First-principles data

[ωB97X-D3(BJ)] gaseous Ga(NH2)2, name: diamidogallium: ZPVE = 1.359 eV, harmonic wavenumber of the lowest-frequency vibration = 169 cm⁻¹, maximum harmonic vibrational wavenumber = 3684 cm⁻¹
[DD-RSH-CAM] yttrium aluminum garnet (Y₃Al₅O₁₂), substitutional Sn on the Al site (Sn_{Al}), lattice site of multiplicity 16 and Wyckoff letter a, bonded to 6 O, bond lengths averaging 1.92 Å (remark: the host's gap may be too wide; this method missed its lab check): (+1/−1) CTL above the VBM = 6.81 eV, (+1/−1) CTL below the CBM = 1.28 eV